{"compound": "Y3Au2Ag", "space_group": "P4/mmm", "method": "r2SCAN", "phonon contribution to the basal-plane electrical resistivity at room temperature [μΩ·cm]": 24.21, "e-ph resistivity at room temperature (I ∥ c) [μΩ·cm]": 28.85, "electron-phonon interaction constant lambda": 0.490, "mean free path le of conduction electrons at room temperature [nm]": 5.275}